formula & space group & case & functional & binding energy from the Fermi level [eV] & binding energy shift [eV] & initial state part of the shift [eV] & screening part of the shift [eV] \\
\hline
Ir$_5$Sn$_7$ & I4mm & Sn 3d, reference: white tin, in space group 141 & r2SCAN & 485.07 & 0.17 & -0.10 & 0.27 \\